DFT results

Formula & Case & Functional & Density of electronic states g(E) within roughly 0.2 eV on either side of the Fermi level [states/eV per atom] & E(ε) − E(0) [meV per atom] & Average in-plane stress (σxx + σyy)/2 (tensile > 0) [GPa] \\
\hline
diamond cubic tin & +3% equibiaxial strain in (001), other strain components zero & PBEsol & 0.104 & 16.62 & 2.377 \\